First-principles data

AgAuCuGa2 (Fmm2); HSE06; theoretical Eg: 0.00 eV
tellurium disulfide (C2); GW (G0W0@HSE06); theoretical Eg: 2.14 eV
RaPo3 (P4/mbm), (100)-oriented surface, 16.5 Å film; HSE06; theoretical Eg: 1.15 eV
WMoCr (P4/nmm), (100)-oriented surface, 9.1 Å film; HSE06; theoretical Eg: 0.00 eV
Co3Si2 (P-3m1), (0001)-oriented surface, 9.3 Å film; HISS; theoretical Eg: 0.00 eV
Sr2Sn2Bi, (110)-oriented film, about 9 Å thick (on the ordered crystal's own axes), with Cd for the outermost Sn; r2SCAN; theoretical Eg: 0.00 eV
Ni6GaAl5 (Cmmm), (010)-oriented surface, 6.1 Å film; r2SCAN; theoretical Eg: 0.00 eV
rubidium aluminate (I-42d), (110)-oriented surface, 7.9 Å film; WC; theoretical Eg: 3.02 eV